Simulation summary

ordered Ru2Ge0.5Si0.5 (P-6m2, hexagonal), under 2 GPa pressure by DFT-PBEsol → cell length a 4.193 angstrom, lattice parameter c 5.232 angstrom, crystal density 10.52 g cm⁻³, average nearest-neighbor distance 2.473 angstrom, distance from germanium to the closest atom in its first coordination shell 2.421 angstrom, maximum first-shell bond length around germanium 2.761 angstrom
MoS2 (molybdenum disulfide), atomically thin sheet, uniaxial strain of +1.6% in the sheet plane, transverse to the shortest primitive vector by DFT (r2SCAN) → electron affinity 4.5 eV
WGeSi (Cm, monoclinic) by MACE-MPA-0 (machine-learned potential) → mean atomic volume 14 Å3/atom
TaNbAs2 (Imm2) by PET-OMat-S (machine-learned potential) (remark: without LO-TO splitting) → ω_max(Γ) 271 cm^-1
Sc3InO6 (R3), -3.6% uniaxial strain along [0001] by DFT-PBE → cell length a 5.467 angstrom, lattice parameter c 13.98 angstrom, crystal density 4.757 g cm⁻³, average nearest-neighbor distance 2.084 angstrom, distance from oxygen to the closest atom in its first coordination shell 2.076 angstrom, maximum first-shell bond length around oxygen 2.294 angstrom
Al3PAs2 (I-4m2, tetragonal) by DFT-PBE → computed bandgap 1.5 eV
AgZr2 (Cmcm) by DFT-PBE → crystal density 7.644 g cm⁻³, average nearest-neighbor distance 3.035 angstrom, cell length a 4.270 angstrom, unit-cell parameter b 13.64 angstrom, lattice parameter c 4.332 angstrom
BaZnSe2 (P3m1), at 1.5 GPa by HSE06@PBE → computed bandgap 1.4 eV
CoNi3O4 (Cmmm, orthorhombic), ε_[001] = +1%, uniaxial by rigid-ion Morse (force field) → mean atomic volume 9 Å3/atom
SnGePCl, atomically thin sheet by HSE03 → electron affinity 4.3 eV
ordered In0.25Ga0.75P (Amm2, orthorhombic) by PET-OMat-S (machine-learned potential) → formation energy -0.3 eV per atom
PbSi5N8 (Pm), on the lattice of GeSi5N8 by DFT (r2SCAN) → computed smallest direct gap 2.100 eV
Sr2IrCoO6 (I4/m) by DFT (LDA) → density of states within about 0.2 eV of the Fermi energy 0.552 states/eV per atom, near-EF spin polarization -44.77 %, largest on-site spin moment 2.703 μB
Al4AsPSb2 (Pm, monoclinic), Pm ordering, 46% unlike pairs by DFT (r2SCAN) → computed bandgap 1.0 eV
Mg2Sn2HfO8 (C2/m, monoclinic) by DFT-PBE (remark: doubtful) → hole effective mass (harmonic mean over directions) 2.148 m_e
La3MnSnO8 (Cmcm, orthorhombic) by DFT (r2SCAN) → magnetic moment per atom 0.2 μB per atom